We ran HSE06 on the rubidium lithium aluminum fluoride Rb2LiAlF6 [P-3m1] (-2% biaxial strain in the (11-20) plane) and found that its V/N is 14.8 Å³ per atom. We ran HSE06 on WPt4Al3 intermetallic [P4/mmm] and found that its V/N is 14.5 Å³ per atom.